With LAK on r²SCAN geometries, we obtain for a Ga atom (neighbours O at 1.80, 1.85, 1.87 and 1.93 Å; nearest metal In at 3.11 Å; 2.45 Å from the defect) at interstitial H (charge +1; as a hydroxyl; nearest metals Ga at 2.4 Å, Zn at 2.7 Å, In at 2.7 Å, Ga at 2.8 Å and In at 3.2 Å) in amorphous phase of In-Ga-Zn-O with 3:2:1 cation stoichiometry (remark: such values missed their lab check; a learned potential made the glass) a quadrupole coupling C_Q of ⁷¹Ga of -21.6 MHz and a field-gradient asymmetry η of 0.77.
Calculations on a pair made of boron incorporated on the gallium sublattice and zinc incorporated on the gallium sublattice in zinc-blende gallium(III) arsenide (charge -1, atom: As with 1 B at 2.15 Å, 1 Zn at 2.47 Å and 2 Ga at 2.47 Å, 2.1 Å from the defect) with PBEsol ΔSCF on r²SCAN geometries (remark: such values missed their lab check; one k-point can split like atoms by about 0.3 eV) yield a core-level As 3d binding-energy shift (relative to the perfect crystal) of -0.27 eV.
Calculations on extra Li atom at an interstitial site near the amorphous HfO2/amorphous In3GaZn2O8 interface (0.3 Å into the amorphous In3GaZn2O8 from interface 2, bonded to 4 O + 1 Zn at charge +1) with HISS (remark: one site in one model; shallow levels aren't counted) yield a stable charge across the gap of amorphous In3GaZn2O8 of 1 e.
Calculations on H interstitial in an amorphous Sn-Zn mixed oxide (Sn:Zn = 1:2 by moles of metal) (model 3 (154 atoms/cell), Fermi level at E_C, reservoir ½H2) with DFT (r2SCAN) (remark: a learned potential made the glass; not checked against measurements) yield a formation energy at the most stable site (charge +1) of -1.12 eV and a formation energy at the most stable site (charge -1, counting only the hydride at -1) of 0.75 eV.
With PBEsol ΔSCF on r²SCAN geometries, we obtain for F on O's site next to Si on Y's site in cubic Y2O3 in Ia-3 (charge +2, on the Y site with 6 O at 2.25 to 2.33 Å, atom: O with 1 Si at 1.69 Å and 3 Y at 2.42 to 2.54 Å, 1.7 Å from the defect) (remark: such values missed their lab check) a core-level O 1s binding-energy shift (relative to the perfect crystal) of 1.61 eV.
Calculations on H loss from CH2N* to give HCN* and H* on the Si-terminated (110) facet of Mo3Si already carrying 17.7 Si adatoms per nm² (in-plane cell area 1.35 nm²) with optB88-vdW//rev-vdW-DF2 (remark: the same calculation in rev-vdW-DF2 missed its lab check on clean surfaces' barriers; the surface itself rearranges; the search may have missed a lower arrangement of the layer) yield an energy of the transition state less that on the clean surface, both relative to the gas of 0.11 eV.
With BEEF-vdW on rev-vdW-DF2 geometries, we obtain for an ordered monolayer of the phosphonic acid C11H26NO3P (R-PO(OH)2 → RPO3H* + H*, R = 11-aminoundecyl, H* on a surface anion) on clean monoclinic ZrO2(-111) (molecular coverage 2.25 nm⁻², 1 per periodic cell) (remark: this kind of calculation missed its lab check; such changes were mostly too negative; protons moved, so the layer isn't quite the equation's product) a change in work function on coating (the step in the vacuum level, with no band bending) of -1.36 eV.
Calculations on CaTiO3 (perovskite, 8 f.u.) with 1 Ga-for-Ti and 1 Ta-for-Ti substitutions (most favorable arrangement found, cell and ions relaxed, space group P1, referred to pseudo-cubic axes a ≤ b ≤ c) with DFT-PBEsol (remark: not checked against measurements) yield a lattice constant a of 3.807 Å, a lattice constant b of 3.822 Å, a lattice constant c of 3.825 Å, a volume per formula unit of 55.63 Å³, a mean bond angle at the anions that join octahedra of 153.1 degrees and a largest deviation of a cell angle from 90° of 1.2 degrees.
With DFT (r2SCAN), we obtain for a Zn atom (bonded to 5 O; 2.80 Å from the defect) at an O vacancy holding two H (charge +2; as one H on metal and a hydroxyl; the missing O was bonded to 2 In and 2 Zn; nearest metals In at 1.9 Å, Zn at 2.1 Å, Zn at 2.2 Å, Ga at 3.1 Å and In at 3.2 Å) in amorphous phase of In-Ga-Zn-O with 1:1:4 cation stoichiometry (remark: such values missed their lab check; a learned potential made the glass) a quadrupole coupling C_Q of ⁶⁷Zn of -31.1 MHz and a field-gradient asymmetry η of 0.87.
With DFT (r2SCAN), we obtain for interstitial Re next to a vacancy of Co in CoSi2 in Fm-3m (in a hole beside the vacant site) (remark: not checked against measurements) a formation energy relative to that of Re on Co's site of -0.15 eV, a formation energy relative to that of Re's most stable site (extreme Co-rich limit, where a native defect costs no energy) of 1.04 eV, a formation energy relative to that of Re's most stable site (extreme Si-rich limit, where a native defect costs no energy) of 0.02 eV and a formation energy relative to that of Re's most stable site (chemical potentials midway between their two extremes) of 0.49 eV.
Calculations on a pair made of oxygen incorporated on the phosphorus sublattice and oxygen incorporated on the phosphorus sublattice in cubic gallium(III) phosphide (charge -2, C1 symmetry, atom: the defect's O with the longer distance to its nearest Ga, with 3 Ga as neighbours) with DFT (r2SCAN) (remark: the cell may be too small) yield a single-atom (Einstein) wavenumber (stiffest axis, with all other atoms held) of 476 cm-1, a single-atom (Einstein) wavenumber (middle axis, with all other atoms held) of 430 cm-1 and a single-atom (Einstein) wavenumber (softest axis, with all other atoms held) of 256 cm-1.
With DFT (LDA), we obtain for Mg/Ta co-substituted Pca2₁ Hf0.5Zr0.5O2 (Mg on 3.12% of cation sites, Ta on 6.25% of cation sites) (0 GPa, Zr15Hf14Ta2MgO64 quasirandom supercell, single configuration, single domain, 1-axis on the long axis, 3-axis on the polarization vector as defined from cubic fluorite) (remark: not checked against measurements) a piezoelectric constant e33 of -1.61 C/m², a piezoelectric constant e31 of -1.33 C/m², a piezoelectric constant e32 of -1.53 C/m², a piezoelectric constant e15 of -0.18 C/m² and a piezoelectric constant e24 of 0.75 C/m².